First-principles data

## RbAg3Mg4Sb4 (space group I4mm)
LDA results
remark: doubtful: it includes the strain energy of another functional's geometry
ΔH_mix relative to RbMgSb (P4/nmm) and AgMgSb (P4/nmm): 124.9 meV/atom